DFT results

crystal, space group, case, functional, remark, result
β-Si₃N₄(0001) terminated with 6.0 NH₂ and 6.0 NH groups per nm², -, "reaction N-SiH2I* + H → N-SiH2* + HI (ligand's removal by a hydrogen atom; following N-H* + SiH2I2 → N-SiH2I* + HI; the grafted Si is bonded to one NH of the surface), 1.50 nm² cell", HSE06-D3(BJ)//r2SCAN+rVV10 with a CCSD(T) cluster correction, not checked against measurements; no other adsorption site was searched, adsorption energy E_ads of the reactant (negative = exothermic) -0.05 eV
bare Mo(110), -, "Si atom (in C2H6Si; bonded to 2 C, and to 3 Mo of the surface) of the adsorbed product of the step SiMe3* → SiMe2* + Me* (earlier: SiMe3(NMe2) dissociates at its bond to NMe2), coverage 0.89 per nm²", RPBE ΔSCF on r2SCAN+rVV10 geometries, not checked against measurements; the product may have lower forms, "core-level Si 2p3/2 binding-energy shift (relative to Si bonded to N and 3 C in gaseous SiMe3(NMe2), after adding the adsorbate-free surface's work function) -2.05 eV"
the aqueous equilibrium [TiCl2(H2O)4]²⁺ + Cl⁻ ⇌ [TiCl3(H2O)3]⁺ + H2O, -, -, r2SCAN-D4/SMD//B3LYP-D4 with 12 explicit outer waters, the same calculation in ωB97M-V/SMD missed its lab check; the method's mean absolute error on like measurements is 1.9 log units, lg K for complex formation at 25 °C 1.1
amorphous indium-zinc oxide (2:1 In:Zn), -, "O atom (bonded to 4 In; 2.88 Å from the defect) at an O vacancy (charge 0; the missing O was bonded to 3 In; nearest metals In at 1.7 Å, In at 1.8 Å, In at 2.8 Å, In at 3.3 Å and In at 3.7 Å)", r2SCAN, such values missed their lab check; a learned potential made the glass, ¹⁷O quadrupolar coupling constant C_Q -1.10 MHz; quadrupole asymmetry parameter η 0.75
"2,2,6,6-tetramethyl-3,5-heptanedione (enol) adsorbed on amorphous SiO2 with 4.1 OH per nm²", -, "coverage 0.34 per nm², intact", RPBE-D3//r2SCAN+rVV10, "the same calculation in r2SCAN+rVV10 missed its lab check; one small patch, and a learned potential made the glass; the surface is metastable, as it has a lower form", binding energy to the surface (negative if bound) -1.17 eV
amorphous Al₂O₃ with 7.2×10¹⁴ OH/cm², -, "dicarbonyl(cyclopentadienyl)cobalt adsorbed, 1.11 nm² cell", r2SCAN+rVV10, includes a surface proton's move; one patch of a glass that a learned potential made; the slab has a lower form, "μ_cell(after adsorption) − μ_cell(before adsorption), positive for the positive end outward 0.51 e Å; ΔE_ZPE of adsorption 0.05 eV; ΔS_ads (harmonic, 250 °C, 1 bar) -192 J/(mol K)"
polar orthorhombic (Pca21) Hf₀.₅Zr₀.₅O₂ with Mg on 3.12% of the cation sites and compensating vacancies on 1.56% of the O sites, -, "(111) film at +3% biaxial strain, one quasi-random Zr16Hf15MgO63 cell, uniform polarization reversal with the polar and spacer layers swapping roles", r2SCAN, not checked against measurements; another path to the same state is lower, ferroelectric switching barrier 30.1 meV per formula unit
free-standing h-BN monolayer with one NO molecule on it and a four-atom pore (one N and its three neighbours removed) whose 6 edge atoms are replaced by O, -, at the transition state for passing through, rev-vdW-DF2 on r2SCAN+rVV10 geometries, -, total m_spin 1 μ_B
reaction COF₂(g) + e⁻ → CF₂⁻(g) + O(g), -, -, CCSD(T)//ωB97X-D3(BJ), not checked against measurements, thermodynamic threshold energy at 0 K 6.56 eV
ZrO₂ in the polar orthorhombic Pca2_1 phase, -, "(111) film at +1% biaxial strain, uniform polarization reversal with oxygen crossing the cation planes, through Pbcm", HSE06 on r2SCAN+rVV10 geometries, -, calculated E_gap (at the transition state) 5.48 eV
clean NiSi(010) slab (Miller indices referred to the Pnma cell with b shortest), -, "C atom (bonded to 3 H and N; one of 3 alike) of intact adsorbed AlH3(NMe3), coverage 0.89 per nm²", r2SCAN+rVV10, "the thin slab distorts; the surface is metastable, as it has a lower form; at best metastable, as a reacted form is lower", C–H bond length 1.09 angstrom; C–N bond length 1.48 angstrom; vertical position with respect to the top non-H surface atom prior to adsorption 3.9 angstrom
"GaN (wurtzite), Lu content 50% of cation sites", -, "stress-free, one quasi-random Ga24Lu24N48 cell", r2SCAN+rVV10, this method missed its lab check, "high-frequency relative permittivity ε∞ perpendicular to c 5.89; ε∞,∥ 6.11"
gas-phase reaction GeH2(py) → GeH2 + pyridine, -, py: pyridine, a collision-limit estimate on ωB97M(2)//PBE0-D3(BJ), not checked against measurements, "log10(k∞,max/s⁻¹) at 200 °C 5.1; log10(k∞,max/s⁻¹) at 300 °C 7.1; log10(k∞,max/s⁻¹) at 400 °C 8.6"
polar orthorhombic (Pca21) ZrO2 with Pb on 3.12% of the cation sites and compensating vacancies on 1.56% of the O sites, -, "stress-free, one quasi-random Zr31PbO63 cell, single domain, axis 1 the long one and 3 along the polarization as counted from fluorite", r2SCAN+rVV10, not checked against measurements, elastic tensor component C11 358 GPa; elastic tensor component C22 356 GPa; elastic tensor component C33 355 GPa; elastic tensor component C23 116 GPa; elastic tensor component C13 103 GPa; elastic tensor component C12 134 GPa
an isolated pair of neutral Ga and Lu atoms, -, "lowest electronic state found, relative to the separate atoms", scalar-relativistic r2SCAN, not checked against measurements, energy relative to the separated atoms at R = 0.35 Å 7764.6 eV; energy relative to the separated atoms at R = 0.4 Å 5221.1 eV; energy relative to the separated atoms at R = 0.45 Å 3643.6 eV; energy relative to the separated atoms at R = 0.5 Å 2612.8 eV; energy relative to the separated atoms at R = 0.6 Å 1400.8 eV; energy relative to the separated atoms at R = 0.7 Å 763.6 eV
hybrid organosilica glass (SiCOH) with CH₂ substituted for one in four bridging oxygens (simulation cell Si₃₂C₁₆O₄₈H₃₂), -, "reaction Si-C + HF → Si-F + H-C of one molecule with one Si-C bond, at one 1.86 Å bond picked for a low transition state, with the attacked Si bonded to 2 O and 2 C, and the leaving C to 2 H and 2 Si at angles of 105°, 106° and 126° to the bond, before the molecule comes", r2SCAN+rVV10, the glass is a bond-switching model, net Bader charge of the silicon atom under attack 3.04 e; partial charge (Bader) on the leaving C -1.46 e
2H-aluminium nitride, -, "carbon interstitial, charge 0, spin 1, about Cs symmetry, nucleus: Al with 3 N at 1.86 to 1.87 Å and 1 C at 1.91 Å, 1.91 Å from the atom with the most spin, mean of 2 alike", HSE06, the ground state is unsure; the isotropic part lacks core polarization, ²⁷Al Fermi contact coupling A_iso 77.3 MHz; ²⁷Al anisotropic hyperfine constant b (A∥ = a + 2b) 8.09 MHz
t-Hf₀.₅Zr₀.₅O₂:Sc (P42/nmc) with 6.25% Sc on the cation sublattice and 1.56% charge-compensating V_O on the O sublattice, -, "clamped to the polar phase's (001) plane at -3% biaxial strain, in its own lowest orientation, one quasi-random Hf15Zr15Sc2O63 cell", r2SCAN+rVV10, not checked against measurements, mean optical dielectric constant 4.91
otherwise H-passivated 4H-SiC(0001) surface with bilayer-high steps, -, "reaction NH2* → NH2(g) (desorption of a radical) at a surface C atom at a step's edge, a neighbouring C bears H, 2.62 nm² cell", HSE06-D3(BJ)//r2SCAN+rVV10, not checked against measurements, "desorption energy, ΔE_des 3.26 eV"
Re_Mo-V_Te defect pair in a free-standing 2H-MoTe₂ monolayer, -, -, r2SCAN+rVV10 + spin-orbit coupling, such values missed their lab check, ε(0/+1) − Ev 0.10 eV; Ec − ε(0/+1) 0.93 eV; charge-state transition energy E(+1/0) on the absolute vacuum scale -4.84 eV; ε(−1/0) − Ev 0.89 eV; Ec − ε(−1/0) 0.15 eV; charge-state transition energy E(0/-1) on the absolute vacuum scale -4.06 eV
Hf₀.₅Zr₀.₅O₂ in the polar orthorhombic Pca2_1 phase, -, "(111) film at +3% biaxial strain, one quasi-random Hf16Zr16O64 cell", PBEsol, not checked against measurements, unit-cell parameter a 5.314 angstrom; cell parameter b 5.099 angstrom; c-axis lattice constant 5.103 angstrom
polar orthorhombic hafnium(IV) oxide, "Pca2₁, orthorhombic", "oxygen-vacancy-assisted migration of oxygen-site fluorine, path: the lowest for long-range travel along one line, charge +3", r2SCAN, the pair may not be bound; a rival form or path lies close; not checked against measurements, "lowest principal value of the elastic dipole difference, saddle point minus orientation-averaged ground state (positive = expansive) -3.2 eV; ΔP2 (ΔP1 ≤ ΔP2 ≤ ΔP3), principal values of the saddle-point elastic dipole minus the orientation-averaged ground-state dipole, positive = expansive -0.7 eV; largest principal value of the saddle-point elastic dipole tensor relative to the orientationally averaged ground-state dipole tensor (positive for lattice expansion) 9.9 eV"
isolated system of one neutral calcium atom and one neutral antimony atom, -, "lowest electronic state found, relative to the separate atoms", scalar-relativistic CCSD(T), "not checked against measurements; less sure, as one determinant describes the pair poorly", energy relative to the separated atoms at R = 2.6 Å -0.213 eV
Ru(EtCp)(dmpd) adsorbed on Ru(0001) precovered with 0.6 dmpd per nm², -, "1.59 nm² cell, dmpd: 2,4-dimethylpentadienyl", rev-vdW-DF2, this method missed its lab check on clean surfaces; it binds differently on the clean surface, "change in adsorbate binding energy from the clean surface (positive = weakened, negative = strengthened) 0.26 eV"